the reaction NH3* → NH2* + H* on Mo(321) precovered with 2.7 CH2CHCH2 per nm², 1.11 nm² cell; RPBE//rev-vdW-DF2 (remark: any barrier to entering the layer is left out); energy of the activated complex relative to the reactant in the gas phase 0.51 eV
the reaction CH3CH2I* → CH2CH2I* + H* on Ru(0001) precovered with 5.9 Cl per nm², 1.02 nm² cell; r2SCAN+rVV10//rev-vdW-DF2 (remark: the same calculation in rev-vdW-DF2 missed its lab check on clean surfaces' barriers; the barrier may be too high, as the path starts above the reactants' lowest state; any barrier to entering the layer is left out); energy of the activated complex relative to the reactant in the gas phase -0.21 eV